DFT results

Crystal  Case  Functional  Remark  Result
isolated slab with 6 metal-atom layers built from bulk P42/nmc HfO2 in the (001) orientation  top and bottom surfaces each with 4 H2O added per 25 Å², Miller indices of the 3.6 × 3.6 × 5.2 Å cell  HSE06 on r2SCAN+rVV10 geometries  the same calculation in r2SCAN+rVV10 missed its lab check; the bare film is only metastable; it may have no barrier to the lower form; only metastable  ΔE per adsorbed H2O with respect to the clean film (negative when adsorption is favored) -0.712 eV
isolated slab with 6 metal-atom layers built from bulk P42/nmc Hf0.5Zr0.5O2 in the (001) orientation  Miller indices referred to a 3.6 × 3.6 × 5.2 Å cell, alternating Hf and Zr planes, 2 O adsorbed as peroxide per 26 Å² cell on each surface  HSE06 on r2SCAN+rVV10 geometries  not checked against measurements; the bare film is only metastable; it may have no barrier to the lower form; only metastable  oxygen adsorption energy E_ads per adatom in the peroxo configuration, with respect to the clean film and O2 (exothermic if negative) 0.514 eV; change in ionization potential relative to the bare film (from the bulk VBM, averaged over both surfaces) 1.30 eV